At the r2SCAN level, MnCu2Ga (Fm-3m, No. 225) (remark: doubtful: it includes the strain energy of another functional's geometry) shows an enthalpy of formation of -0.1 eV/atom.
According to HSEsol, Hg3ZrSe2Br6 (P21/c) has a calculated smallest direct gap of 2.996 eV.